Computed values

amorphous HfO2 with 6.7 OH per nm², after replacing 1.7 OH per nm² by Cl, 1.20 nm² cell; r²SCAN+rVV10 (remark: a rebuilt layer, which a real surface needn't reach; one patch of a glass that a learned potential made); surface-modification-induced change in vacuum level relative to the electrostatic potential at the slab center: 0.57 eV
rearranged variant of OH/a-Al2O3 after 5.4 Br-for-OH substitutions per nm², 1.11 nm^2 surface supercell; rev-vdW-DF2//r²SCAN+rVV10 (remark: a rebuilt layer, which a real surface needn't reach; one patch of a glass that a learned potential made); surface-modification-induced change in vacuum level relative to the electrostatic potential at the slab center: 2.59 eV
initially clean Si(100)-p(2×2) with buckled dimers after adsorption of 6.8 H atoms per nm², 1.18 nm^2 surface supercell; HSE06//r²SCAN+rVV10 (remark: r2SCAN+rVV10 missed its lab check on level shifts); surface-modification-induced change in vacuum level relative to the electrostatic potential at the slab center: -0.39 eV
restructured amorphous SiO2 surface bearing free OH groups following uptake of 4.1 HCl per nm², 1.45 nm^2 surface supercell; r²SCAN+rVV10 (remark: a rebuilt layer, which a real surface needn't reach; one patch of a glass that a learned potential made); surface-modification-induced change in vacuum level relative to the electrostatic potential at the slab center: 0.23 eV
initially bare (111)-oriented bixbyite In2O3 after a surface uptake of 10.1 × 10¹⁴ H atoms/cm², 1.78 nm^2 surface supercell; rev-vdW-DF2//r²SCAN+rVV10 (remark: a rebuilt layer, which a real surface needn't reach; electrons probably enter the slab's conduction band, so it's sensitive to the cell and method); surface-modification-induced change in vacuum level relative to the electrostatic potential at the slab center: -1.31 eV
initially clean m-ZrO2(-111) with an adsorbed HCl density of 1.5 × 10¹⁴ cm⁻², 1.33 nm^2 surface supercell; rev-vdW-DF2//r²SCAN+rVV10; surface-modification-induced change in vacuum level relative to the electrostatic potential at the slab center: 0.12 eV
initially bare (110)-oriented rutile TiO2 after a surface uptake of 0.9 × 10¹⁴ HCl/cm², 1.15 nm^2 surface supercell; rev-vdW-DF2//r²SCAN+rVV10 (remark: sensitive to the slab's thickness); surface-modification-induced change in vacuum level relative to the electrostatic potential at the slab center: 0.12 eV
pristine InP(110) after adsorption of 2.0 HF/nm², 1.47 nm^2 surface supercell; rev-vdW-DF2//r²SCAN+rVV10 (remark: a rebuilt layer, which a real surface needn't reach; r2SCAN+rVV10 missed its lab check on level shifts); surface-modification-induced change in vacuum level relative to the electrostatic potential at the slab center: -0.16 eV
initially bare AlN(10-10), after replacing 4.3 N per nm² by 3 F each, 0.93 nm² cell; rev-vdW-DF2//r²SCAN+rVV10 (remark: a rebuilt layer, which a real surface needn't reach); surface-modification-induced change in vacuum level relative to the electrostatic potential at the slab center: 2.04 eV
HCl-treated ZnO(10-10) (wurtzite, bare before treatment, 1.5 molecules adsorbed per nm²), 1.34 nm^2 surface supercell; HSE06//r²SCAN+rVV10; surface-modification-induced change in vacuum level relative to the electrostatic potential at the slab center: 0.89 eV
reconstructed clean β-Ga2O3(010) surface after adsorption of 0.7 HBr molecules per nm², 1.37 nm^2 surface supercell; r²SCAN+rVV10; surface-modification-induced change in vacuum level relative to the electrostatic potential at the slab center: -0.29 eV
diamond (100) surface, initially bare with (2×1) symmetric dimers, with 15.8 × 10¹⁴ H atoms/cm² adsorbed, 1.01 nm^2 surface supercell; RPBE//r²SCAN+rVV10 (remark: r2SCAN+rVV10 missed its lab check on level shifts; r2SCAN+rVV10's magnetism here may be an artefact); surface-modification-induced change in vacuum level relative to the electrostatic potential at the slab center: -2.60 eV
a rearranged form of bare β-Si3N4(0001), after replacing 4.0 N per nm² by 3 F each, 1.50 nm² cell; HSE06//r²SCAN+rVV10 (remark: a rebuilt layer, which a real surface needn't reach); surface-modification-induced change in vacuum level relative to the electrostatic potential at the slab center: 1.22 eV
GaN (10-10) surface, bare before adsorption, with 12.2 × 10¹⁴ F atoms/cm² adsorbed, 0.99 nm^2 surface supercell; RPBE//r²SCAN+rVV10 (remark: a rebuilt layer, which a real surface needn't reach); surface-modification-induced change in vacuum level relative to the electrostatic potential at the slab center: 1.88 eV
initially bare Ge(100), with buckled dimers (p(2×2)), after adsorbing 3.1 O per nm², 1.28 nm² cell; HSE06//r²SCAN+rVV10 (remark: a rebuilt layer, which a real surface needn't reach; r2SCAN+rVV10 missed its lab check on level shifts); surface-modification-induced change in vacuum level relative to the electrostatic potential at the slab center: 0.11 eV
initially bare Si0.5Ge0.5(100), with buckled dimers (p(2×2)), after adsorbing 1.6 Br per nm², 1.23 nm² cell; r²SCAN+rVV10 (remark: one random arrangement of the alloy; this method missed its lab check on level shifts); surface-modification-induced change in vacuum level relative to the electrostatic potential at the slab center: 0.34 eV